Calculated properties

Formula & Space group & Case & Method & Remark & Result \\
\hline
YPaSe4 & No. 12 & T = 300 K & r2SCAN+rVV10 & - & frequency below which heat is carried in 100 nm grains (50%) 50 cm-1; frequency below which heat is carried in 100 nm grains (90%) 109 cm-1 \\
Ag3Hg2In3Te8 & P-4 & - & HSE06 + spin-orbit coupling & - & undoped conductivity over relaxation time (a, 300 K) 8.4e-05 ×10¹⁸ per Ω m s; undoped conductivity over relaxation time (a, 600 K) 0.025 ×10¹⁸ per Ω m s; undoped conductivity over relaxation time (a, 900 K) 0.21 ×10¹⁸ per Ω m s; undoped conductivity over relaxation time (c, 300 K) 8.7e-05 ×10¹⁸ per Ω m s; undoped conductivity over relaxation time (c, 600 K) 0.025 ×10¹⁸ per Ω m s; undoped conductivity over relaxation time (c, 900 K) 0.21 ×10¹⁸ per Ω m s \\
BaHf(BO3)2 & No. 167 & - & DFT (r2SCAN) & - & highest polar longitudinal frequency 1405 cm-1 \\
MnPt3O6 & No. 65 & T = 600 K & r2SCAN+U & - & lattice thermal conductivity 14 W/(m K); isotopically pure lattice thermal conductivity 14 W/(m K); lattice thermal conductivity in 100 nm grains 8.2 W/(m K); lattice thermal diffusivity 4.2 mm²/s; isochoric heat capacity 3.32 MJ/(m³ K); heat capacity weighted anharmonic linewidth percent of frequency 1.7 \\
BaMg2Ga2N4 & No. 8 & - & DFT (r2SCAN) & - & largest shear thickness coupling k2 0.9 %; largest clamped film e31f 0.55 C/m²; largest harvesting figure 2.1 GPa \\
Gd2ZrO5 & No. 63 & T = 300 K & DFT (r2SCAN) & - & frequency below which heat is carried in 100 nm grains (50%) 77 cm-1; frequency below which heat is carried in 100 nm grains (90%) 237 cm-1 \\
rock-salt GaN & No. 225 & T = 300 K & DFT (r2SCAN) & - & cubic forces at classical thermal displacements percent of harmonic 14; four phonon percent of heat carrying phonons scattering 10; tunnelling percent of conductivity 5 \\
Ag2MgSnSe4 & I-42m & - & r2SCAN and r2SCAN+rVV10 & - & highest polar longitudinal frequency 296 cm-1 \\
K2PrCl5 & Pnma & - & r2SCAN+rVV10 & - & rms displacement at 298 K (Cl, a) 0.148 Å; rms displacement at 298 K (Cl, b) 0.134 Å; rms displacement at 298 K (Cl, c) 0.134 Å \\
Cu2MgSiSe3S & No. 8 & - & DFT (r2SCAN) & signs depend on the cell's orientation & second-harmonic coefficient (d32) 10.9 pm/V; second-harmonic coefficient (d31) -8.08 pm/V; second-harmonic coefficient (d33) 5.45 pm/V; second-harmonic coefficient (d11) 1.50 pm/V; second-harmonic coefficient (d12) -0.74 pm/V; second-harmonic coefficient (d13) -0.61 pm/V \\
β-HfNBr & No. 166 & valence-band holes & r2SCAN + spin-orbit coupling & - & Seebeck coefficient at 900 K (doping 1e+18 per cm³) 659 μV/K; Seebeck coefficient at 900 K (doping 1e+19 per cm³) 461 μV/K; Seebeck coefficient at 900 K (doping 1e+20 per cm³) 266 μV/K; Seebeck coefficient at 900 K (doping 1e+21 per cm³) 99 μV/K \\
Co2InSnO6 & R3 & at 300 K & r2SCAN+U & - & median free path (heat carriers) 100 nm; median speed (heat carriers) 3.3 km/s; median lifetime (heat carriers) 24 ps \\
Ba2Sc2(B2O5)(BO3)2 & No. 15 & valence-band holes & HSE06 + spin-orbit coupling & - & Seebeck coefficient at 900 K (doping 1e+18 per cm³) 762 μV/K; Seebeck coefficient at 900 K (doping 1e+19 per cm³) 564 μV/K; Seebeck coefficient at 900 K (doping 1e+20 per cm³) 365 μV/K; Seebeck coefficient at 900 K (doping 1e+21 per cm³) 165 μV/K \\
SmCuSb2 & P4/nmm & - & DFT (r2SCAN) & - & resistivity at 300 K 21 μΩ cm \\
Na3GaS3 & No. 14 & - & DFT (r2SCAN) & without LO-TO splitting & highest zone-center phonon frequency 393 cm⁻¹ \\
NbFeRuAl & F-43m & - & DFT (r2SCAN) & - & energy above hull 36 meV/atom; cohesive energy 5.70 eV/atom; density 8.38 g/cm³ \\
SbO2 & No. 33 & T = 600 K & DFT (r2SCAN) & - & frequency below which heat is carried in 100 nm grains (50%) 71 cm-1; frequency below which heat is carried in 100 nm grains (90%) 285 cm-1 \\
alpha-SrTa2O6 & - & conduction electrons & r2SCAN + spin-orbit coupling & - & highest power factor over relaxation time (300 K) 7.3 ×10¹⁰ W/(m K² s); highest power factor over relaxation time (600 K) 23 ×10¹⁰ W/(m K² s); highest power factor over relaxation time (900 K) 39 ×10¹⁰ W/(m K² s) \\
Ca4TiN4 & No. 2 & conduction electrons & HSE06 + spin-orbit coupling & - & Seebeck coefficient at 900 K (doping 1e+18 per cm³) -562 μV/K; Seebeck coefficient at 900 K (doping 1e+19 per cm³) -365 μV/K; Seebeck coefficient at 900 K (doping 1e+20 per cm³) -181 μV/K; Seebeck coefficient at 900 K (doping 1e+21 per cm³) -67 μV/K \\
RuAl2 & Fddd & at 600 K & DFT (r2SCAN) & - & median free path (heat carriers) 17 nm; median speed (heat carriers) 3.7 km/s; median lifetime (heat carriers) 3.9 ps \\
EuAl3(BO3)4 & No. 5 & - & r2SCAN and HSE06 & signs depend on the cell's orientation & piezoelectric strain coefficient (d34) -13.4 pC/N; piezoelectric strain coefficient (d36) 0.6 pC/N \\
ZnVO(PO4) & C2/c & - & r2SCAN+U & - & mean on site force constant (Zn) 176 N/m; mean on site force constant (V) 333 N/m; mean on site force constant (P) 968 N/m; mean on site force constant (O) 324 N/m \\
Sr2AlGeP & No. 11 & T = 600 K & r2SCAN+rVV10 & - & lattice thermal conductivity within one 100 nm grain (a) 0.71 W/(m K); lattice thermal conductivity within one 100 nm grain (b) 1.8 W/(m K); lattice thermal conductivity within one 100 nm grain (c) 0.64 W/(m K) \\
LuAP (LuAlO3) & - & T = 300 K & DFT (r2SCAN) & - & frequency below which heat is carried in 100 nm grains (50%) 87 cm-1; frequency below which heat is carried in 100 nm grains (90%) 396 cm-1 \\
TiNiIrZn & No. 119 & Ir 4f core level, reference: iridium, in space group 225 & DFT (r2SCAN) & - & binding energy from the Fermi level 60.15 eV; binding energy shift -0.65 eV; initial state part of the shift -0.90 eV; screening part of the shift 0.25 eV \\
SrZnAsF & No. 129 & T = 300 K & DFT (r2SCAN) & - & lattice thermal conductivity 4.3 W/(m K); isotopically pure lattice thermal conductivity 4.3 W/(m K); lattice thermal conductivity in 100 nm grains 3.0 W/(m K); lattice thermal diffusivity 2.1 mm²/s; isochoric heat capacity 2.04 MJ/(m³ K); heat capacity weighted anharmonic linewidth percent of frequency 2.2 \\
6H-BaTcO3 & P63/mmc & at 300 K & DFT (r2SCAN) & - & lattice thermal conductivity 5.4 W/(m K); isotopically pure lattice thermal conductivity 5.5 W/(m K); lattice thermal conductivity in 100 nm grains 3.7 W/(m K); lattice thermal diffusivity 2.2 mm²/s; isochoric heat capacity 2.47 MJ/(m³ K); heat capacity weighted anharmonic linewidth percent of frequency 1.4 \\
Mn3PtO8 & R-3m & at 300 K & r2SCAN+U+rVV10 & - & frequency below which heat is carried in 100 nm grains (50%) 133 cm-1; frequency below which heat is carried in 100 nm grains (90%) 311 cm-1 \\
Ag2GeTe3 & Cc & - & r2SCAN + spin-orbit coupling & The undoped crystal's own electrons and holes change the coefficient by 10 μV/K or more up to 10¹⁹ per cm³ at 300 K, up to 10¹⁹ at 600 K and up to 10²⁰ at 900 K, and the second set's often at heavier doping and lower temperature too. Those values, of which some even have their sign reversed, hang on the gap, and on giving electrons and holes the same relaxation time. r2SCAN usually makes a gap too narrow. HSE06 gives these bands a gap of 0.27 eV & undoped Seebeck coefficient with scattering by density of states (300 K) -115 μV/K; undoped Seebeck coefficient with scattering by density of states (600 K) -68 μV/K; undoped Seebeck coefficient with scattering by density of states (900 K) -47 μV/K \\
CaSi2O5 & P-1 & - & DFT (r2SCAN) & - & mean on site force constant (Ca) 142 N/m; mean on site force constant (Si) 629 N/m; mean on site force constant (O) 338 N/m \\
Ba2FeRuO6 & No. 225 & - & r2SCAN+U and HSE06 & - & strongest infrared line 185 cm-1; strongest infrared line's intensity 10160 km/mol; total infrared intensity 16904 km/mol; highest polar longitudinal frequency 680 cm-1 \\
Co2(TeO3)F2 & Pnma & at 300 K & r2SCAN+U & - & cubic forces at classical thermal displacements percent of harmonic 17; four phonon percent of heat carrying phonons scattering 5; tunnelling percent of conductivity 11 \\